[DFT (PBEsol)] In3Al2P4Sb in R3m, (11-20) surface, 8.3 Å film: electron affinity χ = 4.13 eV
[DFT (LDA)] Ga3AlN2P2 in R3m, (11-20) surface, 5.3 Å film: electron affinity χ = 4.83 eV
[DFT (PBEsol)] ordered MoSe1.6Te0.4, ultrathin sheet: electron affinity χ = 3.73 eV
[DFT (r2SCAN)] GeSb2Te4 in Pbam, ultrathin sheet, 1L: electron affinity χ = 3.78 eV
[r2SCAN+rVV10] strontium oxide SrO2 in C2/c, (010) face, thickness t = 3.8 Å: electron affinity χ = 1.52 eV
[rev-vdW-DF2] strontium bismuth oxide SrBi2O4 in R-3m, ultrathin sheet, 2L: electron affinity χ = 2.21 eV
[MVS] NbS2Br2 in C2/m, sheet, 3 layers: electron affinity χ = 4.12 eV
[DFT (PBEsol)] lanthanum vanadium oxide LaVO4 in I41/a, (001) face, thickness t = 5.9 Å: electron affinity χ = 3.53 eV